DFT results

1. amorphous InGaZnO_x (In/Ga/Zn molar ratio 2/1/1), O atom (neighbours Zn at 1.92 Å (which has 4 O), In at 2.12 Å (5 O), In at 2.14 Å (6 O), In at 2.56 Å (6 O)), pristine structure from quench run 2, 1 eV line broadening, absolute energy scale set by the measured peak of ZnO: r²SCAN with a full core hole (remark: not checked against measurements; a learned potential made the glass) O K-edge XANES peak height (absolute cross section, peak 1 of 3) 0.86 Mb, maximum cross-section σ_max of O K-edge absorption peak 2 of 3 0.79 Mb, O K-edge XAS peak height (absolute cross section, 3rd of 3 peaks) 0.70 Mb
2. α-Al2O3 (R-3c), P atom occupying an O lattice site (P_O), net spin moment: 0 μB for charge +3, 1 μB for charge +2, metastable defect configuration for charge +2: hybrid DFT (HSE06) (remark: it has rearranged away from the named sites; one charge is never the lowest (negative U); such barriers missed their lab check, and real ones can be far lower) classical electron-capture energy barrier from the crossing of the configuration-coordinate curves, initial charge +3 1.13 eV, Marcus electron-capture barrier, q = +3 0.43 eV, hole capture barrier from Marcus theory (initial charge state +2) 1.20 eV
3. bare Ag(100) following chlorine adsorption, 18.1 × 10¹⁴ cm⁻² Cl added, removal of one surface atom as AgCl(g), A = 1.33 nm² per surface cell: rev-vdW-DF2//r²SCAN+rVV10 (remark: not checked against measurements; a rebuilt layer, which a real surface needn't reach; an upper bound) E_rem, lowest value among the sites found, any ligands sourced from the surface 2.52 eV
4. methyl-terminated amorphous SiO2 with residual OH (2.8 Si-CH3 and 1.4 OH per nm²), a model of SiOCH, reaction O-H* + Ru(dmpd)2 → O-Ru(dmpd)* + Hdmpd (Ru(dmpd)2 = bis(2,4-dimethylpentadienyl)ruthenium) at a full inhibitor layer of bis(dimethylamino)dimethylsilane (bound by SiMe2(NMe2)2 + H* → SiC4H12N* + C2H7N; 0.7 per nm²), slab cell with a surface area of 1.45 nm²: ωB97M-V//r²SCAN+rVV10 (remark: not checked against measurements; one patch of a glass that a learned potential made; the slab may have a lower form) reaction energy to the adsorbed products, relative to the separated reactants 1.70 eV, ΔE_rxn (separated reactants → separated products) 1.42 eV
5. hydroxylated monoclinic HfO2(-111) surface with terminal and bridging OH densities of 2.3 and 2.3 nm⁻², respectively, reaction O-Hf(C5H5)(NMe2)2* + O → O-Hf(C5H5)(NMe2)(NMeCH2)* + OH (hydrogen abstraction by a radical; following O-H* + HfCp(NMe2)3 → O-Hf(C5H5)(NMe2)2* + HNMe2; the grafted Hf is bonded to two O of the surface), lateral cell area of 1.31 nm²: rev-vdW-DF2//r²SCAN+rVV10 (remark: not checked against measurements) ΔE_rxn from the separated reactants to the separated products -1.01 eV
6. amorphous InGaZnO4 (cooled at 3 K/ps), O atom (bonded to 1 In, 1 Ga and 2 Zn; 3.14 Å from the defect) at an O vacancy (charge 0; the missing O was bonded to 1 Ga and 2 Zn; nearest metals Zn at 1.5 Å, Ga at 1.7 Å, Zn at 1.9 Å, Zn at 3.2 Å and Zn at 3.5 Å): DFT (r2SCAN) (remark: such values missed their lab check; a learned potential made the glass) oxygen-17 quadrupolar coupling C_Q -3.16 MHz, η (EFG) 0.23
7. gas-phase reaction Ga(NEt2)3 + H2S → Ga(NEt2)2(SH) + HNEt2: PBE0-D3(BJ) imaginary frequency of the transition state (absolute value) 182 cm⁻¹, r‡(S···H), breaking 1.436 Å, r‡(Ga···N), breaking 1.899 Å, N-H distance of the forming bond at the TS 1.697 Å, Ga-S distance of the forming bond at the TS 2.831 Å
8. MgO (Fm-3m), vacancy of Mg next to interstitial H, charge +1, spin 1, about Cs symmetry, nucleus: O with 5 Mg at 2.12 to 2.23 Å, 2.96 Å from the atom with the most spin: r²SCAN on HSE06 geometries (remark: HSE06, which gave the structure, may spread the hole too far) nuclear quadrupole coupling constant of ¹⁷O -9.56 MHz, local spin population from Voronoi analysis 0.537 electrons
9. the gas-phase dissociative electron attachment e⁻ + Zr(iPr)Cl3 → Zr(iPr)Cl2⁻ (rearranged) + Cl: PBE0-D3(BJ)//ωB97X-D3(BJ) (remark: not checked against measurements; a ground state's spin is unsure) thermochemical threshold at 0 K 4.20 eV
10. the gas-phase ion-pair formation e⁻ + NMe2Pr → (CH3)2NCHCH2CH3⁺ + H⁻ + e⁻, parent molecule: N,N-dimethylpropylamine: PBE0-D3(BJ)//ωB97X-D3(BJ) (remark: not checked against measurements) thermochemical threshold at 0 K 8.23 eV
11. gaseous B2Br4, name: diboron tetrabromide: ωB97M-V//ωB97X-D3(BJ) weight of Br-centered 4p orbitals in the vertical-ionization hole orbital 78 %, weight of B-centered 2p orbitals in the vertical-ionization hole orbital 14 %, weight of B-centered 2s orbitals in the vertical-ionization hole orbital 5 %, r_rms of the orbital vacated on vertical ionisation 2.4 Å
12. IrCp adsorbed on Al/Ir-terminated IrAl(110): rev-vdW-DF2 (remark: this method missed its lab check) reaction energy of formation from solid iridium, gaseous CH4 and gaseous H2 5.41 eV
13. loss of a C atom from CH3C* to the Si-terminated NbSi2(10-12) surface, leaving CH3* + C*: optB88-vdW//rev-vdW-DF2 (remark: the same calculation in rev-vdW-DF2 missed its lab check; the surface itself rearranges) energy barrier for the surface reaction from the adsorbed initial state 2.14 eV
14. wurtzite-type AlN with zinc substituted on 16.7% and silicon on 16.7% of the cation sites, (0001) thin film under 0% biaxial strain, one quasirandom Al32Zn8Si8N48 supercell: DFT (r2SCAN) (remark: not checked against measurements) static dielectric constant in the c-plane, strain-clamped 8.56, clamped static relative permittivity along the c axis 9.73
15. β-Si3N4(0001) slab carrying 6.0 OH and 6.0 NH surface groups per nm², reaction O-H* + Hf(NMe2)4 → O-Hf(NMe2)3* + HNMe2 (Hf(NMe2)4 = tetrakis(dimethylamido)hafnium) at a full inhibitor layer of bis(dimethylamino)dimethylsilane (bound by SiMe2(NMe2)2 + H* → SiC4H12N* + C2H7N; 2.0 per nm²), slab cell with a surface area of 1.50 nm²: rev-vdW-DF2//r²SCAN+rVV10 (remark: not checked against measurements; the separated products may be too high; the slab has a lower form) ΔE_rxn (separated reactants → separated products) 1.13 eV
16. bare Cu2O(111), ordered monolayer of the sulfonic acid C18H38O3S (R-SO3H → RSO3* + H*, R = octadecyl, H* on a surface anion), 3.23 molecules per nm², 1 per cell: r²SCAN+rVV10 on rev-vdW-DF2 geometries (remark: not checked against measurements; a non-stoichiometric surface may be more stable; includes a rearrangement of the surface) average reaction energy per adsorbate (uncoated surface and gas as reference, negative = favourable) -3.61 eV